DFT results

We ran MACE-MPA-0+D3(BJ) (machine-learned potential) on NaBaIn3P4 (space group P-43m) and found that its elastic constant C11 is 54.51 GPa, its elastic constant C12 is 40.45 GPa and its elastic constant C44 is -5.87 GPa. We ran PET-OMat-S (machine-learned potential) on NiPtAgAl (space group F-43m) (remark: doubtful: the cell is unstable against strain in DFT) and found that its elastic constant C11 is 129.3 GPa, its elastic constant C12 is 173.7 GPa and its elastic constant C44 is 37.13 GPa. When MoCSi (space group I4mm) is calculated with DFT-PBEsol (remark: doubtful: the cell is unstable against strain in DFT), the elastic constant C11 is 339.1 GPa, the elastic constant C12 is 34.12 GPa, the elastic constant C13 is 56.59 GPa, the elastic constant C33 is 232.7 GPa and the elastic constant C44 is -111.2 GPa. We ran DFT-PBE on WO3 (space group Pm-3m) (on the lattice of ReO3) (remark: doubtful) and found that its elastic constant C11 is 715.5 GPa, its Poisson's ratio (Hill average) is 0.293 and its longitudinal speed of sound in a polycrystal is 7.989 km/s. We ran DFT-PBE on rocksalt VN (remark: doubtful) and found that its elastic constant C11 is 618.9 GPa. Experiment gives VN (cubic, Fm-3m) a C11 of 537 GPa (epitaxial single-crystal film on MgO(001), 2.6 um thick, SAW velocity directional variation). We ran DFT-PBEsol on CdSnSSe (space group R3m) (on the lattice of PbSnSSe) and found that its elastic constant C11 is 39.27 GPa, its elastic constant C12 is 23.40 GPa, its elastic constant C13 is -9.91 GPa, its elastic constant C33 is -5.04 GPa and its elastic constant C44 is -13.27 GPa. We ran PET-OMat-S (machine-learned potential) on ordered Cs0.5Na0.5H (space group R-3m) and found that its elastic constant C11 is 16.43 GPa, its elastic constant C12 is 14.77 GPa, its elastic constant C13 is 5.69 GPa, its elastic constant C33 is 32.48 GPa and its elastic constant C44 is 9.31 GPa. When BiAlSb2 (space group P-4m2) is calculated with DFT-PBE (remark: doubtful: the cell is unstable against strain in DFT), the elastic constant C11 is 47.93 GPa, the elastic constant C12 is 24.73 GPa, the elastic constant C13 is 33.73 GPa, the elastic constant C33 is 60.14 GPa and the elastic constant C44 is -17.66 GPa.